DFT results

formula, system, method, remark, result
layered hexagonal (held flat) Al0.75Sc0.25N with Mg on 4.17% of the cation sites and Si on 4.17% of the cation sites, "stress-free, one quasi-random Al32Sc12Si2Mg2N48 cell", DFT (LDA), not checked against measurements, a-axis lattice parameter 3.379 Å; cell parameter c 4.197 Å
rocksalt-structured Al0.67Sc0.33N with 2.08% of its cation sites taken by Zn and 2.08% by Ti, "stress-free, one quasi-random Al30Sc16TiZnN48 cell", DFT (LDA), not checked against measurements, a-axis lattice parameter 4.185 Å
rutile TiO2 with 1 Mg_Ti and 1 V_O per 8-f.u. cell, "lowest arrangement found, (101) film clamped to the lattice of SnO2, space group P1, the ideal rutile cell's axes", DFT (PBEsol), not checked against measurements; for one orientation of the dopants; the film keeps a shear from its dopants' order, cell length a 4.747 Å; b 4.770 Å; unit-cell edge length c 2.954 Å
In-doped rocksalt Zn0.67Mg0.33O with In on 8.33% of cation sites and charge-compensating cation vacancies on 4.17%, "stress-free, one quasi-random Zn26Mg16In4O48 cell", DFT (PBEsol), not checked against measurements, a-axis lattice parameter 4.282 Å